Within r2SCANh, ScAuSi in F-43m is found to have a computed VBM–CBM gap of 0.82 eV.
Within G0W0 with spin-orbit coupling, HfSe₂S in No. 11 is found to have a computed VBM–CBM gap of 1.36 eV.
LiBeN in No. 216 was studied in r²SCAN, where its computed VBM–CBM gap equals 3.41 eV.
K₁₀MgSc₈GeS₂₀ in No. 10 (start: r²SCAN) was studied in GW (G0W0@r2SCAN), where its computed VBM–CBM gap equals 2.15 eV.
ThVO₄ in No. 88 was studied in HSE06, where its computed VBM–CBM gap equals 2.53 eV.
Sr3Y2P4 in Pnma was studied in r²SCAN, where its computed VBM–CBM gap equals 0.09 eV.
MgZrN₂ in No. 166 was studied in HSE06, where its computed VBM–CBM gap equals 2.03 eV.
Within HSE06, Be₃SiB₂ in No. 122 is found to have a computed VBM–CBM gap of 0.48 eV.
Within HSE06, Fe3GaN4 in I-42m is found to have a computed VBM–CBM gap of 2.11 eV.
MnGa in No. 4 was studied in r²SCAN, where its computed VBM–CBM gap equals 0.00 eV.
Within r²SCAN, MoB₂O₆ in No. 1 is found to have a computed VBM–CBM gap of 3.25 eV.
Within r²SCAN, Y₂Ge₂VN₅ in No. 4 (nonmagnetic calculation) is found to have a computed VBM–CBM gap of 1.35 eV.
CuAuSe₂ in No. 12 was studied in HSE06, where its computed VBM–CBM gap equals 0.00 eV.
CsCoFeO₄ in No. 8 was studied in HSE06, where its computed VBM–CBM gap equals 2.90 eV.
CaAg₂VO₄ in No. 1 was studied in r2SCAN+U, where its computed VBM–CBM gap equals 0.00 eV.
HfPt₃In₅ in No. 156 was studied in r²SCAN, where its computed VBM–CBM gap equals 0.00 eV.
Within HSE06, PrB2O4Cl in P-1 (remark: 4f levels left out) is found to have a computed VBM–CBM gap of 6.64 eV.
Ba₃IrO₆ in No. 148 was studied in HSE06, where its computed VBM–CBM gap equals 1.93 eV.
BiPtTiO6 in C2 was studied in HSE06+D3, where its computed VBM–CBM gap equals 2.13 eV.
Within HSE06, Al2CO in R-3m is found to have a computed VBM–CBM gap of 1.76 eV.
Within r2SCAN+U+rVV10, FeTaO₄ (iron(III) tantalate) in No. 14 is found to have a computed VBM–CBM gap of 2.86 eV.
A15 niobium-germanium in No. 223 (nonmagnetic calculation) was studied in r²SCAN, where its computed VBM–CBM gap equals 0.00 eV. In experiments on Nb3Ge (A15, Pm-3n), the band gap is 0 eV (a metal, no gap).
Ti₄Si in No. 166 (nonmagnetic calculation) was studied in r²SCAN, where its computed VBM–CBM gap equals 0.00 eV.
MnCo₂CuInSi in No. 8 was studied in r²SCAN, where its computed VBM–CBM gap equals 0.00 eV.